{"compound": "PbFeSr₂O₆", "space_group": "P2₁/c", "system": "neutral Fe-on-Pb antisite, 40 atoms per supercell", "method": "DFT-HSE06", "remark": "not the ground state", "near-Fermi-level density of states (DOS, window half-width ≈ 0.4 eV) [states/eV per atom]": 0.047, "spin polarization ratio near the Fermi energy [%]": 89.34, "net spin magnetic moment per cell [μ_B]": 20, "maximum spin magnetic moment on a single atom [μ_B]": 3.820}
{"compound": "ordered Sn₁.₅Si₃.₅C", "space_group": "Cm", "method": "DFT-PBEsol", "avg. distance from C to its 4 NNs [angstrom]": 1.959}
{"compound": "MoTiCN", "space_group": "P6₃mc", "system": "neutral vacant N site, 32-atom cell, chemical potentials of the pure elements", "method": "r2SCAN-L", "remark": "doubtful: it includes the strain energy of another functional's geometry", "defect formation enthalpy ΔHf [eV]": 2.31}
{"compound": "SrFe2P2", "space_group": "I4/mmm", "system": "(101) surface, 7.1 Å film", "method": "DFT-PBEsol", "net magnetic moment μ [μB per atom]": 0.34}
{"compound": "Ag2CuNTe4", "space_group": "P-421m", "method": "DFT-r2SCAN", "calculated bandgap [eV]": 0.00}
{"compound": "AlZr₃C₂ MAX phase", "system": "substitutional Ta impurity at the Zr site (3-fold site), 1 out of 24", "method": "AM05", "near-Fermi-level density of states (DOS, window half-width ≈ 0.4 eV) [states/eV per atom]": 0.303}
{"compound": "Ni₂LaO₄", "space_group": "C2/c", "system": "substitutional Mg impurity at the La site, 1 out of 4", "method": "DFT-HSE06", "remark": "doubtful: the cell isn't fully relaxed", "calculated largest spacing between adjacent energy levels near the Fermi level [eV]": 0.647, "calculated HOMO-LUMO gap [eV]": 0.647, "net spin magnetic moment per cell [μ_B]": 5, "maximum spin magnetic moment on a single atom [μ_B]": 0.840}
{"compound": "Sn₂PtLa₂(010)", "space_group": "C2/m", "system": "7.0 Å thick layer", "method": "r2SCAN+rVV10", "near-Fermi-level density of states (DOS, window half-width ≈ 0.2 eV) [states/eV per atom]": 0.713}
{"compound": "Bi₂Ga₂Ni₄ZrHf₃", "space_group": "C2", "method": "HSEsol", "calculated bandgap [eV]": 0.48}
{"compound": "LaTe₂S", "system": "neutral vacant Te site in a sheet, 32 atoms per supercell", "method": "DFT-HSE06", "remark": "doubtful", "electron work function [eV]": 4.99}
{"compound": "InCe₃C", "space_group": "R3̄m", "system": "substitutional Hg impurity at the In site, 1 out of 7", "method": "DFT-r2SCAN", "near-Fermi-level density of states (DOS, window half-width ≈ 0.4 eV) [states/eV per atom]": 1.224, "spin polarization ratio near the Fermi energy [%]": 45.04, "net spin magnetic moment per cell [μ_B]": 16.3, "maximum spin magnetic moment on a single atom [μ_B]": 0.716}
{"compound": "wurtzite-stannite copper zinc silicon selenide", "system": "substitutional Bi impurity at the Se site (site 3 of 3), 1 out of 16", "method": "DFT-HSE06", "calculated HOMO-LUMO gap [eV]": 0.795, "net spin magnetic moment per cell [μ_B]": 1, "maximum spin magnetic moment on a single atom [μ_B]": 0.222}
{"compound": "ordered Hf₀.₅Zr₀.₅S₂", "system": "neutral vacant S site (next to 1 Hf and 2 Zr) in a sheet, 24-atom cell, chemical potentials of the pure elements", "method": "PET-OMat-S (machine-learned potential)", "defect formation enthalpy ΔHf [eV]": 2.83}
{"compound": "purple plague (gold dialuminide)", "system": "substitutional Nb impurity at the Au site, 1 out of 8", "method": "DFT-r2SCAN", "doped-site bond distance d_avg, averaged over the 8 nearest neighbours [angstrom]": 2.720, "atomic volume change ΔΩ/Ω0 [%]": 1.569}
{"compound": "Al₅Ag", "space_group": "P3m1", "method": "DFT (LDA)", "near-Fermi-level density of states (DOS, window half-width ≈ 0.4 eV) [states/eV per atom]": 0.372}
{"compound": "BiYLa", "space_group": "P4/nmm", "method": "PET-MAD-S 1.6 (machine-learned potential)", "heat of formation [eV per atom]": -0.86}